{"compound": "polar orthorhombic (Pca21) HfO2 with Y on 6.25% of the cation sites and compensating vacancies on 1.56% of the O sites", "system": "clamped to the polar phase's (111) plane at 0% biaxial strain, in its own lowest orientation, one quasi-random Hf30Y2O63 cell", "method": "DFT (r2SCAN)", "remark": "not checked against measurements", "min(apc, bpc, cpc) [Å]": 5.048, "bpc (apc ≤ bpc ≤ cpc) [Å]": 5.095, "longest edge of the pseudocubic cell [Å]": 5.256}
{"compound": "antipolar orthorhombic (Pbca) ZrO2 with Ti on 12.5% of the cation sites", "system": "clamped to the polar phase's (111) plane at +2% biaxial strain, in its own lowest orientation, one quasi-random Zr28Ti4O64 cell", "method": "DFT (LDA)", "remark": "not checked against measurements", "min(apc, bpc, cpc) [Å]": 4.990, "bpc (apc ≤ bpc ≤ cpc) [Å]": 5.033, "longest edge of the pseudocubic cell [Å]": 5.222}
{"compound": "polar orthorhombic (Pca21) HfO2 with Ba on 6.25% of the cation sites and compensating vacancies on 3.12% of the O sites", "system": "clamped to the polar phase's (001) plane at 0% biaxial strain, in its own lowest orientation, one quasi-random Hf30Ba2O62 cell", "method": "DFT (r2SCAN)", "remark": "not checked against measurements", "min(apc, bpc, cpc) [Å]": 5.030, "bpc (apc ≤ bpc ≤ cpc) [Å]": 5.121, "longest edge of the pseudocubic cell [Å]": 5.295}
{"compound": "Sr:Hf0.5Zr0.5O2 in the antipolar Pbca phase, 6.25 cation% Sr, with compensating V_O on 3.12% of O sites", "system": "clamped to the polar phase's (111) plane at 0% biaxial strain, in its own lowest orientation, one quasi-random Hf15Zr15Sr2O62 cell", "method": "DFT (LDA)", "remark": "not checked against measurements", "min(apc, bpc, cpc) [Å]": 4.979, "bpc (apc ≤ bpc ≤ cpc) [Å]": 5.066, "longest edge of the pseudocubic cell [Å]": 5.222}
{"compound": "Sc:Hf0.75Zr0.25O2 in the antipolar Pbca phase, 6.25 cation% Sc, with compensating V_O on 1.56% of O sites", "system": "stress-free, one quasi-random Hf23Zr7Sc2O63 cell", "method": "DFT-PBEsol", "remark": "not checked against measurements", "min(apc, bpc, cpc) [Å]": 4.999, "bpc (apc ≤ bpc ≤ cpc) [Å]": 5.063, "longest edge of the pseudocubic cell [Å]": 5.218}
{"compound": "polar orthorhombic (Pca21) HfO2 with Sc on 12.5% of the cation sites and compensating vacancies on 3.12% of the O sites", "system": "clamped to the polar phase's (001) plane at +2% biaxial strain, in its own lowest orientation, one quasi-random Hf28Sc4O62 cell", "method": "DFT-PBEsol", "remark": "not checked against measurements", "min(apc, bpc, cpc) [Å]": 4.967, "bpc (apc ≤ bpc ≤ cpc) [Å]": 5.128, "longest edge of the pseudocubic cell [Å]": 5.306}
{"compound": "Sn-doped tetragonal ZrO2 (P42/nmc) with 6.25% of the cation sites substituted", "system": "clamped to the polar phase's (001) plane at -2% biaxial strain, in its own lowest orientation, one quasi-random Zr30Sn2O64 cell", "method": "DFT (r2SCAN)", "remark": "not checked against measurements", "min(apc, bpc, cpc) [Å]": 4.966, "bpc (apc ≤ bpc ≤ cpc) [Å]": 5.191, "longest edge of the pseudocubic cell [Å]": 5.281}
{"compound": "polar orthorhombic (Pca21) HfO2 with La on 6.25% of the cation sites and Nb on 6.25% of the cation sites", "system": "clamped to the polar phase's (001) plane at 0% biaxial strain, in its own lowest orientation, one quasi-random Hf28La2Nb2O64 cell", "method": "r²SCAN+rVV10", "remark": "not checked against measurements", "min(apc, bpc, cpc) [Å]": 5.058, "bpc (apc ≤ bpc ≤ cpc) [Å]": 5.081, "longest edge of the pseudocubic cell [Å]": 5.257}
{"compound": "Ga:ZrO2 in the antipolar Pbca phase, 6.25 cation% Ga, with compensating V_O on 1.56% of O sites", "system": "clamped to the polar phase's (001) plane at +1% biaxial strain, in its own lowest orientation, one quasi-random Zr30Ga2O63 cell", "method": "r²SCAN+rVV10", "remark": "not checked against measurements", "min(apc, bpc, cpc) [Å]": 4.984, "bpc (apc ≤ bpc ≤ cpc) [Å]": 5.101, "longest edge of the pseudocubic cell [Å]": 5.314}
{"compound": "P42/nmc tetragonal Hf0.5Zr0.5O2, Tm on 6.25% of cation sites, compensating O vacancies on 1.56% of O sites", "system": "stress-free, one quasi-random Hf15Zr15Tm2O63 cell", "method": "DFT-PBEsol", "remark": "not checked against measurements", "min(apc, bpc, cpc) [Å]": 5.070, "bpc (apc ≤ bpc ≤ cpc) [Å]": 5.077, "longest edge of the pseudocubic cell [Å]": 5.151}
{"compound": "nonpolar orthorhombic Pbcn Hf0.5Zr0.5O2 co-doped with 12.5% Ta on the cation sublattice and 6.25% N on the anion sublattice", "system": "stress-free, one quasi-random Hf14Zr14Ta4O60N4 cell", "method": "r²SCAN+rVV10", "remark": "not checked against measurements", "min(apc, bpc, cpc) [Å]": 4.944, "bpc (apc ≤ bpc ≤ cpc) [Å]": 5.175, "longest edge of the pseudocubic cell [Å]": 5.663}
{"compound": "antipolar orthorhombic (Pbca) HfO2 with Sn on 6.25% of the cation sites", "system": "clamped to the polar phase's (001) plane at +2% biaxial strain, in its own lowest orientation, one quasi-random Hf30Sn2O64 cell", "method": "DFT (LDA)", "remark": "not checked against measurements", "min(apc, bpc, cpc) [Å]": 4.871, "bpc (apc ≤ bpc ≤ cpc) [Å]": 5.077, "longest edge of the pseudocubic cell [Å]": 5.290}
{"compound": "antipolar o-HfO2 (Pbca) with 6.25% of cation sites occupied by Al and 6.25% by Ta", "system": "clamped to the polar phase's (001) plane at +2% biaxial strain, in its own lowest orientation, one quasi-random Hf28Al2Ta2O64 cell", "method": "r²SCAN+rVV10", "remark": "not checked against measurements", "min(apc, bpc, cpc) [Å]": 4.880, "bpc (apc ≤ bpc ≤ cpc) [Å]": 5.079, "longest edge of the pseudocubic cell [Å]": 5.338}
{"compound": "Y:Hf0.5Zr0.5O2 in the antipolar Pbca phase, 12.5 cation% Y, with compensating V_O on 3.12% of O sites", "system": "clamped to the polar phase's (111) plane at 0% biaxial strain, in its own lowest orientation, one quasi-random Hf14Zr14Y4O62 cell", "method": "r²SCAN+rVV10", "remark": "not checked against measurements", "min(apc, bpc, cpc) [Å]": 5.064, "bpc (apc ≤ bpc ≤ cpc) [Å]": 5.132, "longest edge of the pseudocubic cell [Å]": 5.237}
{"compound": "Sc:Hf0.25Zr0.75O2 in the antipolar Pbca phase, 12.5 cation% Sc, with compensating V_O on 3.12% of O sites", "system": "stress-free, one quasi-random Zr21Hf7Sc4O62 cell", "method": "DFT (LDA)", "remark": "not checked against measurements", "min(apc, bpc, cpc) [Å]": 4.988, "bpc (apc ≤ bpc ≤ cpc) [Å]": 5.049, "longest edge of the pseudocubic cell [Å]": 5.157}
{"compound": "non-polar orthorhombic (Pbcn) HfO2 with N on 3.12% of the anion sites and F on 3.12% of the anion sites", "system": "stress-free, Hf32O60N2F2 cell", "method": "DFT-PBEsol", "remark": "not checked against measurements", "min(apc, bpc, cpc) [Å]": 4.928, "bpc (apc ≤ bpc ≤ cpc) [Å]": 5.200, "longest edge of the pseudocubic cell [Å]": 5.690}
{"compound": "polar orthorhombic (Pca21) HfO2 with La on 6.25% of the cation sites and compensating vacancies on 1.56% of the O sites", "system": "clamped to the polar phase's (111) plane at 0% biaxial strain, in its own lowest orientation, one quasi-random Hf30La2O63 cell", "method": "r²SCAN+rVV10", "remark": "not checked against measurements", "min(apc, bpc, cpc) [Å]": 5.045, "bpc (apc ≤ bpc ≤ cpc) [Å]": 5.095, "longest edge of the pseudocubic cell [Å]": 5.260}
{"compound": "P42/nmc tetragonal Hf0.25Zr0.75O2, La on 6.25% of cation sites, compensating O vacancies on 1.56% of O sites", "system": "stress-free, one quasi-random Zr23Hf7La2O63 cell", "method": "DFT-PBEsol", "remark": "not checked against measurements", "min(apc, bpc, cpc) [Å]": 5.105, "bpc (apc ≤ bpc ≤ cpc) [Å]": 5.105, "longest edge of the pseudocubic cell [Å]": 5.197}
{"compound": "tetragonal (P42/nmc) phase of HfO2 with cation-site Gd on 12.5% of cation sites and anion-site F on 6.25% of anion sites", "system": "stress-free, one quasi-random Hf28Gd4O60F4 cell", "method": "DFT (r2SCAN)", "remark": "not checked against measurements; the tetragonal cell is distorted, and is tetragonal only on average", "min(apc, bpc, cpc) [Å]": 5.123, "bpc (apc ≤ bpc ≤ cpc) [Å]": 5.141, "longest edge of the pseudocubic cell [Å]": 5.229}
{"compound": "(Al, P)-codoped t-HfO2 (P42/nmc) with dopants on 9.38% and 9.38% of cation sites, respectively", "system": "stress-free, one quasi-random Hf26Al3P3O64 cell", "method": "r²SCAN+rVV10", "remark": "not checked against measurements; the tetragonal cell is distorted, and is tetragonal only on average", "min(apc, bpc, cpc) [Å]": 5.014, "bpc (apc ≤ bpc ≤ cpc) [Å]": 5.042, "longest edge of the pseudocubic cell [Å]": 5.142}
{"compound": "polar orthorhombic (Pca21) ZrO2 with Lu on 6.25% of the cation sites and compensating vacancies on 1.56% of the O sites", "system": "clamped to the polar phase's (111) plane at 0% biaxial strain, in its own lowest orientation, one quasi-random Zr30Lu2O63 cell", "method": "DFT (LDA)", "remark": "not checked against measurements", "min(apc, bpc, cpc) [Å]": 5.025, "bpc (apc ≤ bpc ≤ cpc) [Å]": 5.061, "longest edge of the pseudocubic cell [Å]": 5.211}
{"compound": "Eu:HfO2 in the antipolar Pbca phase, 6.25 cation% Eu, with compensating V_O on 1.56% of O sites", "system": "stress-free, one quasi-random Hf30Eu2O63 cell", "method": "DFT (LDA)", "remark": "not checked against measurements", "min(apc, bpc, cpc) [Å]": 4.986, "bpc (apc ≤ bpc ≤ cpc) [Å]": 5.030, "longest edge of the pseudocubic cell [Å]": 5.194}
{"compound": "P42/nmc tetragonal Hf0.75Zr0.25O2, Ba on 6.25% of cation sites, compensating O vacancies on 3.12% of O sites", "system": "stress-free, one quasi-random Hf23Zr7Ba2O62 cell", "method": "DFT (LDA)", "remark": "not checked against measurements; the tetragonal cell is distorted, and is tetragonal only on average", "min(apc, bpc, cpc) [Å]": 5.061, "bpc (apc ≤ bpc ≤ cpc) [Å]": 5.078, "longest edge of the pseudocubic cell [Å]": 5.137}